compound  system  method  remark  Zn 2p3/2 CLS relative to the substrate component [eV]
amorphous InGaZnO4 with 6.9 OH groups/nm²  surface Zn atom (bonded to 4 O; 2.6 Å below the adsorbate-free surface's top heavy atom) beside the adsorbed product of the step O-ZrCl3* + H2O → O-ZrCl2(OH)* + HCl (earlier: ZrCl4 binds at O-H and loses Cl as HCl), θ = 0.86 nm⁻²  HSE06 ΔSCF on r²SCAN+rVV10 geometries  its lab check passed, but had no case like this; one small patch, and a learned potential made the glass; the surface is metastable, as it has a lower form; the product may have lower forms  0.02
unfunctionalized (10-10) face of ZnO in the wurtzite structure  surface Zn atom (bonded to 3 O, and to N of the adsorbate; level with the adsorbate-free surface's top heavy atom; Zn-O 1.91 to 2.01 Å, Zn-adsorbate N 2.04 Å) beside the adsorbed product of the step Hf(NMe2)4 → Hf(NMe2)3* + NMe2*, θ = 0.75 nm⁻²  PBEsol ΔSCF on r²SCAN+rVV10 geometries  its lab check passed, but had no case like this; the product may have lower forms  0.00